Computed values

1. amorphous InGaZnO4, reaction Zn-O + H2O → Zn-OH + H-O of one molecule with one Zn-O bond, at one 1.89 Å bond picked as typical, with the attacked Zn bonded to 4 O, and the leaving O to 2 Ga and 1 Zn at angles of 114° and 128° to the bond: r²SCAN+rVV10 (remark: barely checked against measurements; a learned potential made the glass; other bonds change too; probably about 0.2 eV too low, to judge by coupled cluster on molecules; the search is unsure in glasses with a metal; the attacked bond doesn't fully break) E(TS) − E(free molecule) − E(empty glass) 1.10 eV
2. aqueous cleavage of the Si-O bond of Si(OSi(OH)3)(OH)2-OSi(OH)3 (a cluster model of SiO2) by OH⁻, explicit solvation by 3 further H2O, 1 mol dm⁻³ etchant, by an associative mechanism: ωB97M-V/SMD//B3LYP-D4 (remark: this method missed its lab check) electronic energy of the pre-reaction complex with respect to the separated reactants -128.5 kJ mol⁻¹, E_elec rel. to isolated reactants (TS1, Si-O formation/H transfer) -80.3 kJ mol⁻¹, electronic energy of the intermediate (IM, adduct) relative to the separated-reactant asymptote -109.6 kJ mol⁻¹, electronic energy of the silicon–oxygen bond cleavage transition state (TS2) referenced to the infinitely separated reactants -87.1 kJ mol⁻¹, ΔE_elec of the product complex vs. separated reactants -111.1 kJ mol⁻¹
3. 2-atom Ag cluster on a single sheet of h-BN, lowest-energy geometry found, no chemical reaction with the support: rev-vdW-DF2 (remark: the same calculation in r2SCAN+rVV10 missed its lab check; a cluster changed between flat and heaped in this method) energy gain per atom on clustering of isolated adatoms (positive if clustering is favourable) 0.91 eV, adatom detachment energy (one atom, final state an isolated adatom) 1.83 eV, per-atom energy with the bulk metal as zero 1.66 eV, average energy per atom needed to remove all atoms of the cluster from the surface to vacuum as free atoms 1.10 eV
4. bare (0001) face of ruthenium, reaction [C5H7O2]* + HfCp2Cl2 → Cl* + [C5H7O2]Hf(C5H5)2Cl* (HfCp2Cl2 = dichlorobis(cyclopentadienyl)hafnium) at a full inhibitor layer of acetylacetone (enol) (bound by Hacac → C5H7O2* + ½ H2; 2.5 per nm²), less one molecule per cell,, lateral cell area 1.57 nm², under 10 Pa of gas: transition-state theory on r²SCAN+rVV10 (remark: not checked against measurements; the product can fall back, so it assumes a further step that takes 1 s; with estimated vibrations) log10 of the net rate per site in s⁻¹ at 150 °C, ignoring competing reactions 1.6, log10 of the net rate per site in s⁻¹ at 250 °C, ignoring competing reactions -1.0, log10 of the net rate per site in s⁻¹ at 350 °C, ignoring competing reactions -3.1
5. a-HfO2 (6.7 OH/nm²), reaction C6H13S* + H* → HexSH at a full inhibitor layer of hexanethiol (bound by HexSH + OH* → C6H13S* + H2O; 4.2 per nm²), surface cell area 1.19 nm²: transition-state theory on rev-vdW-DF2//r²SCAN+rVV10 (remark: r2SCAN+rVV10 missed its lab check on layers' densities and losses; one patch of a glass that a learned potential made; the loss may only thin the layer) log10 of the net rate per site in s⁻¹ at 150 °C, ignoring competing reactions 6.8, log10 of the net rate per site in s⁻¹ at 250 °C, ignoring competing reactions 9.1, log10 of the net rate per site in s⁻¹ at 350 °C, ignoring competing reactions 10.5, log10 of the net rate per site in s⁻¹ at 450 °C, ignoring competing reactions 11.1
6. gaseous tris(acetylacetonato)gallium (Ga(acac)3), O atom (bonded to C and Ga; one of 6 alike), free molecule: PBEsol ΔSCF on r²SCAN+rVV10 geometries (remark: its lab check passed, but lacked some of these elements) O 1s binding energy (referenced to the vacuum level, calibrated to one measured line) 536.89 eV, ΔE_B(O 1s) relative to O bound to 2 H in H2O(g) -3.01 eV
7. 4H-SiC, point defect Fe_i, 4H, q = +2, without phonon-carrier scattering, isotropic average: HSE06 (partly with r²SCAN force constants) + T-matrix and Boltzmann transport (remark: the same calculation in r2SCAN missed its lab check on dopants that give free carriers; the defect's scattering is probably a little low) critical defect density n_c for a 10% loss of lattice thermal conductivity (LTC) at room temperature 6.8e+18 cm⁻³, critical defect density n_c for a 50% loss of lattice thermal conductivity (LTC) at room temperature 9.7e+19 cm⁻³
8. bare Si(100) in the p(2×2) buckled-dimer reconstruction, Si atom (bonded to 3 C and Cl) of intact adsorbed SiMe3Cl, adsorbed at an areal density of 0.85/nm²: r²SCAN on r²SCAN+rVV10 geometries (remark: at best metastable, as a reacted form is lower; less sure, as electrons probably drifted into a level that the hole pulls down) Bader charge on core-ionised Si, counting the hole's positive charge 1.78 e, Bader electrons gained by the adsorbate upon core-hole creation (overestimates the charge transfer) 0.23
9. gas-phase reaction W(NMe2)6 → WH(NMe2)5 + MeN=CH2: PBE0-D3(BJ) (remark: not checked against measurements) ΔH_rxn at 298 K 179.5 kJ mol⁻¹, ΔS_rxn at 298 K and 1 bar 227 J/(mol K)
10. amorphous In-Ga-Zn oxide (In:Ga:Zn = 1:2:1), O atom (bonded to 2 Ga and 1 Zn; 2.40 Å from the defect) at an O vacancy holding one H (charge -1; as H on metal; the missing O was bonded to 1 In and 2 Ga; nearest metals In at 1.6 Å, Ga at 1.7 Å, Ga at 2.0 Å, Zn at 3.4 Å and In at 3.8 Å): HSE06 on r²SCAN geometries (remark: such values missed their lab check; a learned potential made the glass; metals trap two of the electrons, and in HSE06 such forms are almost never as stable as charge +1) ¹⁷O quadrupole coupling constant (C_Q) 4.84 MHz
11. V_O defect in a stack of a-SiO2 sandwiched between TaN(001) electrodes, with added O at an areal density of 4.0 nm⁻², interface #2, 2.0 Å from the electrode's outermost atomic layer, first shell of 1 Si and 1 Ta, 8.0×10¹³/cm²: HSE06 (remark: one site in one model; in the electrode's N vacancy, the O ends in a void beside the site; not checked against measurements) energy change on transferring O from this site to an interstitial site within the gate metal (negative if favorable) 4.76 eV, reaction energy for O scavenging from this site by an existing N vacancy in the electrode (negative = exothermic) 4.43 eV
12. gaseous Ni(CO)3(SMe2), name: tricarbonyl(dimethyl sulfide)nickel: binary-encounter-Bethe (BEB) theory on Hartree-Fock orbitals with an ωB97M-V threshold (remark: not checked against measurements; its ionization threshold is unsure; Hartree-Fock's electronic state may differ from DFT's) k_iz (Maxwellian, T_e = 2 eV) 4.4e-16 m³/s, k_iz (Maxwellian, T_e = 3 eV) 2.9e-15 m³/s, k_iz (Maxwellian, T_e = 5 eV) 1.8e-14 m³/s, k_iz (Maxwellian, T_e = 10 eV) 1e-13 m³/s
13. Mo(CH3)F4* on Mo(110): RPBE//rev-vdW-DF2 (remark: the same calculation in rev-vdW-DF2 missed its lab check; some starts fell apart, so it may be short-lived) reaction energy to form it from solid molybdenum and gaseous CH4, HF and H2 -1.78 eV
14. solute C6H6O2 in liquid H2O, singlet, protonated at phenolic O ×2; ligand, in any protonation state: catecholate: ωB97M-V/SMD//B3LYP-D4 with 12 explicit outer waters average total IAO charge on the outer-sphere water molecules 0.04 e
15. C interstitial at SiO2/4H-SiC interfaces on the two polar faces, 0.6 Å into the amorphous SiO2 from interface 2, the C face, (000-1), of 4H-SiC against SiO2, bonded to 1 C + 2 O at charge +2, bonded to 1 C + 1 H + 1 O + 1 Si at charge -2: TASK (remark: one site in one model; one charge is only metastable; includes a wider rearrangement of the stack; the same calculation in HSE06 missed its lab check) trap energy E_T − E_V for the +1/0 transition, with E_V of 4H-SiC -0.12 eV, trap energy E_T − E_V for the 0/-1 transition, with E_V of 4H-SiC 3.40 eV
16. the aqueous cleavage of the Si-N bond of SiH(NH2)2-NHSiH3 (a cluster model of hydrogen-rich nitride or polysilazane) by HF with H3O⁺, 3 further explicit waters, etchant at 1 mol/L, its parts already together, associative path: LC-ωPBE-D3(BJ)/SMD//B3LYP-D4 (remark: this method missed its lab check; the change with temperature is unreliable; probably overstates the barrier, as another protonated group would leave first; ωB97M-V's Si-N barriers are far below those from measured etch rates) base-10 logarithm of the per-bond Eyring rate in s⁻¹ at 80 °C and a pre-associated etchant concentration of 1 mol L⁻¹ 9.1
17. aqueous half-reaction [Cu(C3H10N2)(H2O)3]²⁺ + e⁻ ⇌ [Cu(C3H10N2)(H2O)]⁺ + 2 H2O, ligand, in any protonation state: 1,3-diaminopropane: PBE0-D3(BJ)/SMD//B3LYP-D4 with no outer waters and a literature proton hydration energy (remark: the same calculation in ωB97M-V/SMD missed its lab check; the method's mean absolute error on like measurements is 0.38 V; a structure keeps a stray imaginary mode) standard electrode potential vs SHE 0.15 V
18. intralayer Co interstitial in free-standing monolayer 1T-PtSe2: HSE06 (remark: the spin is unsure; such sites, shapes and spins missed their lab check) M_tot (spin only, q = +1) 2 μB, M_tot (spin only, q = -1) 4 μB
19. Ce-doped monoclinic ZrO2 (space group P21/c), 12.5% of cation sites, with the dopants filling adjacent cation planes one after another normal to the b axis of the polar phase, Zr28Ce4O64 cell at its equilibrium lattice parameters: r²SCAN+rVV10 shortest pseudocubic lattice parameter 5.179 Å, pseudocubic lattice parameter b_pc, with a_pc ≤ b_pc ≤ c_pc 5.278 Å, longest edge of the pseudocubic cell 5.304 Å
20. monoclinic ZrO2, (N_O–C_O) defect complex, energetically preferred configuration in each charge state: DD-r²SCAN (remark: not checked against measurements) (3+/2+) level relative to the valence band maximum 3.29 eV, pressure coefficient of the (+3/+2) transition level relative to the valence band maximum -9 meV/GPa, rate of change with pressure of E_C − E_T for the (+3/+2) level 11 meV/GPa
21. gaseous Fe(CO)3(N2), name: tricarbonyl(dinitrogen)iron: ωB97M-V//ωB97X-D3(BJ) (remark: not checked against measurements; spin-contaminated) VEA 1.06 eV
22. zincite (ZnO), (V_O–Na_Zn) defect complex, charge +1, atom: Zn with 3 O at 1.88 to 1.89 Å, 2.5 Å from the defect: r2SCAN net Bader charge on Zn in the ground state 1.19 e, Bader charge difference Δq of Zn (defective minus pristine crystal) -0.08 e
23. Al(CH3)3Cl + Rh(CO)2 → Al(CH3)2Cl + Rh(CH3)(CO)2 reaction with all species adsorbed on Al/Rh-terminated RhAl(110): harmonic transition-state theory on rev-vdW-DF2 (remark: this method missed its lab check on barriers) log10(k_rev/s⁻¹) at 300 °C, per site at unit coverages 4.7
24. amorphous indium gallium zinc oxide with an atomic ratio of In:Ga:Zn = 2:3:1, O atom (neighbours Zn at 1.93 Å (which has 4 O), In at 2.09 Å (5 O), In at 2.23 Å (6 O); H at 2.02 Å; 2.02 Å from the defect) with the most spin in its sphere at interstitial H (charge 0; as H on metal; nearest metals Zn at 1.8 Å, Ga at 2.2 Å, In at 2.5 Å, Ga at 3.2 Å and Ga at 3.4 Å): r2SCAN (remark: a learned potential made the glass; the structure isn't a minimum in HSE06; this form is never the stable one in HSE06) A_iso(¹⁷O) -82.0 MHz, principal ¹⁷O HFCC (smallest in magnitude) -28.0 MHz, intermediate-magnitude principal component of the oxygen-17 hyperfine interaction -31.0 MHz, principal value of A(¹⁷O) with the largest magnitude -188 MHz
25. gaseous MnOF, name: fluorooxomanganese: ωB97X-D3(BJ) manganese–oxygen distance 1.771 Å, manganese–fluorine distance 1.801 Å, bond angle ∠(F–Mn–O) 180 °
26. amorphous indium gallium zinc oxide with an atomic ratio of In:Ga:Zn = 10:1:1, O atom (neighbours In at 2.05 Å (which has 3 O), In at 2.08 Å (6 O), In at 2.15 Å (5 O); 4.97 Å from the defect) at an O vacancy holding one H (charge 0; as H on metal; the missing O was bonded to 3 In; nearest metals In at 2.1 Å, In at 2.1 Å, In at 3.1 Å, In at 3.7 Å and Ga at 3.7 Å): HSE06 on r²SCAN geometries (remark: not checked against measurements; a learned potential made the glass; it may ionize in a larger cell; this form is never the stable one in HSE06) A_iso(¹⁷O) -70.4 MHz, principal ¹⁷O HFCC (smallest in magnitude) -62.4 MHz, intermediate-magnitude principal component of the oxygen-17 hyperfine interaction -62.9 MHz, principal value of A(¹⁷O) with the largest magnitude -86.0 MHz
27. solid Zn(hmds)2, molecular crystal, space group P21/c, 4 formula units per primitive cell: r²SCAN-D4//rev-vdW-DF2 (remark: the same calculation in rev-vdW-DF2 missed its lab check on differences between like compounds) static-lattice sublimation energy 103.0 kJ mol⁻¹, ΔH_subl at T = 298 K 98.6 kJ mol⁻¹, dispersion component (D4) of the static energy of sublimation 77.8 kJ mol⁻¹
28. otherwise H-passivated Si(001)-2×1 surface, reaction Cl* + H* → HCl(g) (recombinative desorption) at neighbouring atoms of two dimers in one row (Si-Cl and Ge-H), 2.36 nm² supercell: r²SCAN+rVV10 difference in zero-point energy between the separated products and the reactant state (products minus reactant) -0.07 eV
29. gas-phase reaction Fe(mmp)2 → Fe(mmp) + mmp, mmp: 1-methoxy-2-methyl-2-propoxo: ωB97M(2)//PBE0-D3(BJ) (remark: not checked against measurements) bond-breaking enthalpy at 298 K 453.1 kJ mol⁻¹
30. gaseous SnCl3(NiPr2)⁻, doublet, anion of: trichloro(diisopropylamido)tin: ωB97X-D3(BJ) largest ∠Cl–Sn–N 102 °
31. process SbHF(g) + e⁻ → SbH(g) + F⁺(g) + 2e⁻: CCSD(T)//ωB97X-D3(BJ) (remark: not checked against measurements) minimum energy thermochemically required for the reaction at 0 K 21.51 eV
32. reaction (CF3)2C=CH2(g) → (CF3)2CCH(g) + H(g), parent molecule: hexafluoroisobutene: r²SCAN-D4//ωB97X-D3(BJ) (remark: not checked against measurements) bond cleavage energy at 0 K 4.63 eV